At the DFT-r2SCAN level, an In atom (bonded to 5 O; 3.61 Å from the defect) at an O vacancy with one H 2.9 Å away (charge -1; as H on metal; the missing O was bonded to 2 In, 1 Ga and 1 Zn; the metals nearest to the vacant site are In at 1.4 Å, Ga at 1.7 Å, In at 2.5 Å, Zn at 2.5 Å and In at 3.6 Å) in amorphous In-Ga-Zn-O (In:Ga:Zn = 3:1:1) (remark: not checked against measurements; a learned potential made the glass; metals trap two of the electrons, and in HSE06 such forms are almost never as stable as charge +1; without the cell's charged background, about 0.2 eV higher per unit of positive charge; with the core hole its sign may differ) shows an In 1s binding energy shift in the initial-state approximation, relative to the In mean in the pristine film of -0.09 eV and an initial-state In 1s core-level binding energy shift relative to the same atom in the defect-free structure of 0.00 eV.
According to DFT-r2SCAN, an In atom (bonded to 6 O; 2.48 Å from the defect) at an O vacancy (charge +2; the missing O was bonded to 2 In and 1 Ga; nearest metals Ga at 2.0 Å, In at 2.3 Å, In at 2.5 Å, Ga at 2.7 Å and In at 3.0 Å) in amorphous In-Ga-O with In:Ga = 2:1 (remark: not checked against measurements; a learned potential made the glass; without the cell's charged background, about 0.2 eV higher per unit of positive charge; with the core hole its sign may differ) has an In 1s binding energy shift in the initial-state approximation, relative to the In mean in the pristine film of 0.14 eV and an initial-state In 1s core-level binding energy shift relative to the same atom in the defect-free structure of 0.45 eV.
According to DFT-r2SCAN, an In atom (bonded to 5 O and 1 H; to 6 O without the defect; 2.08 Å from the defect) at an O vacancy holding one H (charge +1; as H on metal; the missing O was bonded to 3 In and 1 Zn; nearest metals In at 2.0 Å, Zn at 2.2 Å, In at 2.2 Å, In at 2.7 Å and Zn at 3.3 Å) in amorphous In-Zn-O with In:Zn = 2:1 (remark: not checked against measurements; a learned potential made the glass; without the cell's charged background, about 0.2 eV higher per unit of positive charge; with the core hole its sign may differ) has an In 1s binding energy shift in the initial-state approximation, relative to the In mean in the pristine film of -0.03 eV and an initial-state In 1s core-level binding energy shift relative to the same atom in the defect-free structure of 0.39 eV.